Calculated properties

Calculations on a rhodium interstitial (Rh_i) in silicon (charge 0, spin 1/2, about C2v symmetry, nucleus: Si with 4 Si at 2.36 Å, 6.05 Å from the atom with the most spin, mean of 4 alike) with DD-PBE0 on HSE06 geometries (remark: sensitive to the k-mesh) yield a net spin within the atom's Voronoi cell of 0.006 electrons.
Calculations on an iron interstitial (Fe_i) in 4H-silicon carbide (4H polytype, charge 0, spin 1, about C3v symmetry, nucleus: Si with 4 C at 1.84 to 1.88 Å, 3.67 Å from the atom with the most spin) with hybrid DFT (HSE06) yield a net spin within the atom's Voronoi cell of 0.017 electrons, a Ns↑ − Ns↓ in the atom's PAW sphere of -0.002 electrons, a Np↑ − Np↓ in the atom's PAW sphere of -0.005 electrons and an atomic d spin population ρd (PAW sphere) of 0.010 electrons.
With r2SCAN on HSE06 geometries, we obtain for interstitial Fe in monoclinic HfO2 in P21/c (charge 0, spin 1, about C1 symmetry, nucleus: Hf with 7 O at 2.10 to 2.24 Å and 1 Fe at 2.73 Å, 2.73 Å from the atom with the most spin) a net spin within the atom's Voronoi cell of -0.102 electrons.
With DD-PBE0 on HSE06 geometries, we obtain for C on Si's site next to O on N's site in beta-Si3N4 in P63/m (charge 0, spin 1/2, on the N site with 3 Si at a mean 1.73 Å, about Cs symmetry, nucleus: Si with 4 N at 1.73 to 1.78 Å, 2.9 Å from the atom with the most spin, mean of 2 alike) a net spin within the atom's Voronoi cell of 0.024 electrons.
With DD-PBE0 on HSE06 geometries, we obtain for Al on Si's site next to interstitial F in α-quartz SiO2 in P3221 (charge +1, spin 1/2, about C1 symmetry, nucleus: Si with 4 O at 1.60 to 1.62 Å, 3.63 Å from the atom with the most spin) (remark: a lower, rearranged state exists; HSE06, which gave the structure, may spread the hole too far) a net spin within the atom's Voronoi cell of -0.002 electrons.